DFT results

Formula, Space group, Case, Method, E_form [eV]
FrTl3I4, Cmmm, "neutral missing Tl atom (v_Tl) (site 2 of 2), 32-atom supercell, referenced to the pure elements", PBEsol, 1.62